Computed values

TM predicts that a (11-20) slab of HgSbAs (R3m) (t_film = 7.8 Å) (remark: doubtful: it includes the strain energy of another functional's geometry) has a surface energy of 0.33 J/m².
r2SCAN predicts that a (001) slab of CrCu8 (I4/mmm) (t_film = 5.4 Å) has a calculated band gap of 0.00 eV.
HSE06 gives neutral antisite Ni on the Co sublattice (Ni_Co) (site 1 of 3) in La2Co3NiSi4 (P-4m2) (simulation box of 30 atoms) a density of states within about 0.4 eV of the Fermi level of 0.372 states/eV per atom, a spin polarisation near the Fermi level of 7.51 %, a net spin moment of the cell of 12.48 μB and a largest spin moment on one atom of 1.664 μB.
optB88-vdW predicts that the (110) surface of CaAuAgIn (F-43m) (7.3 Å film) has a work function of 3.82 eV.
r²SCAN+D3(BJ)-ATM predicts that a neutral Hf vacancy (V_Hf) (site 4 of 5) in Hf5ZrN4O6 (Cm) (simulation box of 32 atoms) has a net spin moment of the cell of 4 μB and a largest spin moment on one atom of 1.247 μB.
r2SCAN predicts that Sr3RhC3P2N (Pm) has a formation energy of -0.46 eV per atom.
HSE06 predicts that a (11-20) slab of Y2ZnGa3 (P3m1) (t_film = 8.7 Å) has a calculated band gap of 0.00 eV.
r2SCAN predicts that CsTl2NbTe2Se2 (Fmm2) has a formation energy of -0.80 eV per atom.
r²SCAN+D3(BJ)-ATM predicts that Ca substituting for Cd in CdIn2O4 (I41/amd) (1 in 4) has a calculated widest gap near the Fermi level of 1.818 eV and a calculated gap between filled and empty levels of 1.818 eV.
PBEsol predicts that a neutral Ti vacancy (V_Ti) in TiNb3C3 (R3m) (simulation box of 28 atoms) has a density of states within about 0.4 eV of the Fermi level of 0.485 states/eV per atom.
r2SCAN predicts that a (110) slab of Fe2PtPdNi2 (P4/mmm) (t_film = 11.1 Å) has a net magnetic moment of 1.41 μB per atom.
PBEsol predicts that a (010) slab of La2AlSi (Pmc21) (t_film = 6.1 Å) has a surface energy of 1.12 J/m².